r2SCAN+rVV10 with HSE06 band edges gives interstitial Al in monoclinic As2Se3 (P21/c) (with the pure elements as reservoirs) (remark: a lower state may be missing; not checked against measurements) a midgap formation energy of 0.13 eV and a q minimizing the formation energy E_f(q) at EF = Eg/2 above the VBM of 1 e.
r2SCAN+rVV10 predicts that CF3COOH-adsorbed hydroxylated α-Al2O3 (0001) surface, 15.3 bridging OH groups/nm² (coverage 0.73 per nm², intact) (remark: not checked against measurements; partly dissociated, with a bond stretched by over 18%) has an adsorption energy (negative if bound) of -1.18 eV.
LAK on r2SCAN geometries gives a Ga atom (bonded to 5 O; 2.20 Å from the defect) at an O vacancy (charge +2; the missing O was bonded to 1 In, 1 Ga and 2 Zn; nearest metals Zn at 2.1 Å, Zn at 2.2 Å, Ga at 2.2 Å, In at 2.3 Å and Ga at 2.9 Å) in amorphous InGaZnO4 quenched at 3 K/ps (remark: such values missed their lab check; a learned potential made the glass) a ⁷¹Ga quadrupole coupling C_Q (eQV_zz/h) of 11.1 MHz.
DFT-r2SCAN predicts that SnO2 (P42/mnm) with a substitutional molybdenum concentration of 1.1×10²¹ cm⁻³ (4.17% of the tin positions) (periodic array of neutral dopants, at the undoped r2SCAN lattice, no spin-orbit coupling) (remark: not checked against measurements; dopant states pin the Fermi level, so the carrier count is an estimate) has a magnetic moment per impurity atom of 1.93 μB, a Mo magnetic moment of 1.61 μB and a magnetic moment on the atoms neighboring Mo of 0.01 μB.
DFT-r2SCAN predicts that magnesium vacancies in cubic magnesium oxide (Fm-3m) (charge -2) (remark: a lower structure may have been missed; this charge state may not be the stable one) has a d(vac–O) for the 6 O atoms closest to the vacancy of 2.24 angstrom.
HSE06 on r2SCAN geometries gives an O atom (bonded to 4 Zn; 3.04 Å from the defect) at an O vacancy (charge +2; the missing O was bonded to 2 Ga and 1 Zn; nearest metals Zn at 2.7 Å, Ga at 2.7 Å, Ga at 3.1 Å, Zn at 3.7 Å and Ga at 3.8 Å) in amorphous oxide of Ga and Zn in the atomic ratio 1:1 (remark: such values missed their lab check; a learned potential made the glass) a ¹⁷O quadrupole coupling C_Q (eQV_zz/h) of 2.06 MHz.
transition-state theory on rev-vdW-DF2//r2SCAN+rVV10 (no better than guessing on published processes) gives the initial uptake of pentakis(dimethylamido)tantalum with no inhibitor on bare Mo(110) surface relative to amorphous SiO2 with 4.1 OH nm⁻² (precursor at 10 Pa) (remark: this method missed its lab check on sticking probabilities; first steps on ideal surfaces, not a film's selectivity; one patch of a glass that a learned potential made; the slab has a lower form; this approach missed its lab check on selectivity; uptake on Mo(110) may be too high) a log10(R_Mo(110)/R_SiO2) for uptake at 150 °C of 0.0, a log10(R_Mo(110)/R_SiO2) for uptake at 250 °C of 0.0 and a log10(R_Mo(110)/R_SiO2) for uptake at 350 °C of 0.0.
DFT-r2SCAN predicts that a Ga atom (bonded to 4 O; 3.63 Å from the defect) at interstitial H (charge -1; as a hydroxyl; nearest metals Zn at 2.4 Å, Zn at 2.5 Å, Ga at 2.5 Å, Zn at 2.8 Å and In at 3.1 Å) in amorphous InGaZnO_x (In/Ga/Zn molar ratio 1/3/2) (remark: not checked against measurements; a learned potential made the glass; metals trap two of the electrons, and in HSE06 such forms are almost never as stable as charge +1; includes a lasting rearrangement of the glass; without the cell's charged background, about 0.2 eV higher per unit of positive charge; with the core hole its sign may differ) has an initial-state Ga 1s core-level binding energy shift relative to the Ga average in the defect-free film of 0.05 eV and an initial-state ΔBE(Ga 1s) vs. the same atom without the defect of -0.10 eV.
RPBE on rescaled rev-vdW-DF2 geometries predicts that Sb in place of one Co atom 3.8 Å below the Si-terminated CoSi2(111) surface (remark: the same calculation in rev-vdW-DF2 missed its lab check on pure metals; the thin clean slab is slightly more stable with its upper planes slid; metastable, as a structure with a displaced host atom lies lower) has a formation energy of substitutional Sb on the Co site relative to SbH3(g) − 3/2 H2(g) and ferromagnetic Co(s) of 2.57 eV.
DFT-PBEsol gives Gd–Ge co-doped polar o-phase Hf0.5Zr0.5O2 (Pca2_1) with Gd on 6.25% and Ge on 3.12% of cation sites, compensated by vacancies on 1.56% of O sites (stress-free, one quasi-random Zr15Hf14Gd2GeO63 cell, uniform polarization reversal with oxygen crossing the cation planes, through Pbcm) (remark: the same calculation in r2SCAN+rVV10 missed its lab check; real films switch at far lower fields) an intrinsic coercive field from max. dE/dP along the path, forward switching of 19.4 MV/cm and an Ec,int from the path's maximum slope, backward direction of 17.9 MV/cm.
transition-state theory on rev-vdW-DF2//r2SCAN+rVV10 gives the reaction Ru(EtCp)2 → C14H17Ru* + H* (by C-H scission; Ru(EtCp)2 = bis(ethylcyclopentadienyl)ruthenium) at a full inhibitor layer of 2,2,6,6-tetramethyl-3,5-heptanedione (enol) (bound by Hthd → C11H19O2* + ½ H2; 1.3 per nm²), less one molecule per cell, on clean copper (111) surface (1.48 nm² cell, gas at 10 Pa) (remark: not checked against measurements; an unconfirmed saddle; assumes that the H is carried off; no path to this product was searched; the inhibitors move aside, over an unknown barrier; with estimated vibrations) a log10 of the site-normalized net reaction rate in s⁻¹ at 150 °C, with competing channels neglected of -7.1, a log10 of the site-normalized net reaction rate in s⁻¹ at 250 °C, with competing channels neglected of -5.8 and a log10 of the site-normalized net reaction rate in s⁻¹ at 350 °C, with competing channels neglected of -5.0.
RPBE//rev-vdW-DF2 predicts that the Al(CH3)F2* fragmentation step giving AlF2* + CH3* on an W(110) slab (remark: no saddle, as the path falls straight to the products) has an energy of the highest point on the proposed path relative to the adsorbed reactant of 0.12 eV and an Ea,app along the proposed path (gas-phase reactant as reference) of -0.99 eV.
PBEsol on r2SCAN+rVV10 geometries gives Ruddlesden-Popper Sr4Ti3O10 with 1 Sr replaced by La and 1 Ti replaced by Al per 2 formula units (lowest arrangement found, stress-free, space group C2, the ideal Ruddlesden-Popper cell's axes a ≤ b) (remark: this method missed its lab check) a high-frequency dielectric constant along a of 5.51, an electronic dielectric constant ε∞ along b of 5.43 and an ε∞ along c of 5.24.
B2GP-PLYP-D3(BJ)//ωB97X-D3(BJ) predicts that dissociative electron ionisation of an isolated TeO2Br molecule giving neutral TeOBr, O⁺ and 2 outgoing electrons (remark: not checked against measurements) has an Eth (thermochemical, 0 K) of 16.00 eV.
DFT-PBEsol predicts that migration of the Si_Zn–V_Zn pair in wurtzite zinc oxide (P6_3mc) (path: the lowest for long-range travel within one plane, charge 0) (remark: not checked against measurements) has a migration barrier of 2.27 eV.
DFT-r2SCAN gives the (111) cubic ruthenium surface (Fm-3m) (15.3 Å slab, relaxed in the 1×1 cell, cut between atomic planes 2.19 Å apart, for the outermost Ru atom) a vertical shift from the bulk lattice site (positive towards the vacuum) of -0.08 angstrom, a lateral displacement relative to the bulk-terminated position of 0.00 angstrom, a partial charge from Bader analysis of -0.06 e and a shortest Ru-Ru interatomic distance of 2.591 angstrom.